Calculated properties

Formula	System	Method	Remark	Result
hydroxylated monoclinic HfO₂ (-111) facet with 2.3 terminal OH and 2.3 μ-OH groups per nm²	surface O atom (bonded to 2 H and Hf; donating an H bond to Cl; 0.2 Å above the adsorbate-free surface's top heavy atom) beside intact adsorbed BCl3, coverage 0.76 per nm²	r²SCAN+rVV10	a bond of the surface opens	bond distance R(O–H) 0.97 Å; bond distance R(O–Hf) 2.27 Å; d(H···Cl) of the donated H-bond 2.59 Å
α-cristobalite SiO2(101) with 4.9 Si-H per nm²	O atom (in OH; bonded to H, and to Si of the surface) of reacted atomic O (turned into OH (with H from the slab, on Si)), coverage 0.61 per nm²	r²SCAN+rVV10	other products may be lower	bond distance R(O–H) 0.96 Å; O–Si(surf) bond length 1.62 Å; height relative to the topmost heavy atom of the surface before adsorption 1.0 Å
hydroxylated α-Al₂O₃(0001) substrate with 5.1 × 10¹⁴ terminal and 5.1 × 10¹⁴ bridging OH groups per cm²	surface O atom (bonded to H and 3 Al; 2.2 Å below the surface's top heavy atom; one of 7 alike)	r²SCAN+rVV10	-	bond distance R(O–H) 0.97 Å; minimum O–Al bond length 1.85 Å; longest O–Al bond 2.11 Å
OH-terminated amorphous InGaZnO₄ (6.9 OH nm⁻²)	surface O atom (bonded to H and Ga; donating an H bond to O; level with the surface's top heavy atom)	r²SCAN+rVV10	one small patch, and a learned potential made the glass; the surface is metastable, as it has a lower form	bond distance R(O–H) 0.97 Å; bond distance R(O–Ga) 1.78 Å; d(H···O) of the donated H-bond 2.26 Å
hydroxylated monoclinic ZrO₂(-111) surface (4.5 bridging OH/nm²)	surface O atom (bonded to H and Zr, and to Hf of the adsorbate; 1.0 Å above the adsorbate-free surface's top heavy atom) beside reacted HfCp(NMe2)3 (turned into C11H24HfN3 (with H from the slab, on O)), coverage 0.75 per nm²	r²SCAN+rVV10	other products may be lower	bond distance R(O–H) 0.97 Å; bond distance R(O–Zr) 2.26 Å; d(O–Hf_ads) 2.10 Å
bare Cu(111)	O atom (in OH; bonded to H, and to 3 Cu of the surface) of reacted HO2 (split into OH (on Cu) and O (on Cu)), coverage 1.14 per nm²	r²SCAN+rVV10	other products may be lower	bond distance R(O–H) 0.96 Å; minimum O–Cu bond distance to the substrate 1.99 Å; longest adsorbate–surface O–Cu bond 2.01 Å; height relative to the topmost heavy atom of the surface before adsorption 1.3 Å
H/Si(100)-(2×1) (1 ML, one H per dimer atom)	O atom (in C5H3F6O2; bonded to H and C; donating an H bond to O) of reacted hexafluoroacetylacetone (enol) (turned into C5H3F6O2 (with H from the slab, on Si)), coverage 0.85 per nm²	r²SCAN+rVV10	other products may be lower	bond distance R(O–H) 0.97 Å; bond distance R(O–C) 1.34 Å; d(H···O) of the donated H-bond 1.82 Å; height relative to the topmost heavy atom of the surface before adsorption 3.4 Å
gaseous hydrogen peroxide (H2O2)	O atom (bonded to H and O; one of 2 alike), isolated molecule	r²SCAN+rVV10	-	bond distance R(O–H) 0.97 Å; O–O bond length 1.45 Å